a-InGaZnO4 (cooling rate 3 K/ps), Zn atom (neighbours O at 1.90, 1.94 and 1.98 Å; nearest metal In at 2.93 Å; 2.08 Å from the defect) at an O vacancy (charge +1; the missing O was bonded to 1 Ga and 3 Zn; nearest metals Ga at 1.9 Å, Zn at 2.1 Å, Zn at 2.8 Å, Zn at 3.1 Å and Ga at 3.3 Å) by LAK on r2SCAN geometries (remark: a learned potential made the glass; it may ionize in a larger cell; this form is never the stable one in HSE06) => s-channel spin population in the atom's projector augmented-wave sphere 0.007 electrons, atomic p spin population (PAW sphere) 0.009 electrons, d-orbital spin population in the atom's PAW sphere 0.009 electrons